rhombohedral LuNa3Br6 in R3
functional: DFT (PBEsol)
elastic constant C13: 14.23 GPa
elastic constant C33: 26.92 GPa
elastic constant C44: 8.53 GPa
ν_VRH: 0.330
longitudinal acoustic velocity (polycrystalline average): 2.672 km s⁻¹
shear sound speed (polycrystalline): 1.347 km s⁻¹

rhombohedral ordered Mg0.4Hg0.2Zn0.4S in R3m
functional: DFT (PBEsol)
elastic constant C13: 44.44 GPa
elastic constant C33: 116.2 GPa
elastic constant C44: 17.24 GPa
ν_VRH: 0.351
longitudinal acoustic velocity (polycrystalline average): 4.745 km s⁻¹
shear sound speed (polycrystalline): 2.272 km s⁻¹